First-principles data

[DFT (r2SCAN)] monoclinic HfWO₄ (hafnium tungsten oxide) in P2₁/c: density = 9.80 g cm⁻³, formation energy ΔEcp relative to the most competing phases = 171 meV per atom, cohesive energy (E_coh) = 7.06 eV atom⁻¹, D(EF) = 0.05 per eV per atom
[DFT (PBE)] orthorhombic arsenic in Cmmm: density = 5.73 g cm⁻³, formation energy ΔEcp relative to the most competing phases = 110 meV per atom, cohesive energy (E_coh) = 2.86 eV atom⁻¹, D(EF) = 0.42 per eV per atom; vs expt.: As (A7, R-3m): density = 5.72 g/cm³ (298 K); As (R-3m): cohesive energy = 285.3 kJ/mol, or 2.957 eV per atom
[DFT (r2SCAN)] spinel CuCr₂Se₄: density = 5.75 g cm⁻³, formation energy ΔEcp relative to the most competing phases = -51 meV per atom, cohesive energy (E_coh) = 3.71 eV atom⁻¹, D(EF) = 0.34 per eV per atom; vs expt.: density = 5.818 g/cm³ (spinel, ceramic, X-ray density)
[DFT (r2SCAN)] rhombohedral Ir₄PtB₂ (iridium platinum boride) in R3̄m: density = 18.95 g cm⁻³, cohesive energy (E_coh) = 6.77 eV atom⁻¹, D(EF) = 0.698 per eV per atom